DFT results

At the r2SCAN level, La2Pd12Si7 (space group P-6) (no spin) shows a volume of 16.1 Å3/atom.
At the r2SCAN level, PdCu3Au4 (space group P4/mmm) shows a mass density of 15.08 g/cm^3, a decomposition energy (negative if stable) of 10 meV atom⁻¹, a cohesive energy (E_coh) of 3.76 eV/atom and a density of states at the Fermi level of 0.30 per eV per atom.
At the PBEsol level, the (100) surface of Ti5Si4 (space group P41212) shows a work function Φ of 4.24 eV.
According to r²SCAN+rVV10, Ca2Ir2Ga (space group Immm) has a mass density of 8.81 g/cm^3, a decomposition energy (negative if stable) of -17 meV atom⁻¹, a cohesive energy (E_coh) of 5.13 eV/atom and a density of states at the Fermi level of 0.33 per eV per atom.